Simulation summary

Ag4TiTe4 (I-42m) was studied in DFT-r2SCAN, where its median optical transition energy E_med equals 3.063 eV.
Cd8S6TeSe (Pm) was studied in PBE0, where its median optical transition energy E_med equals 6.994 eV.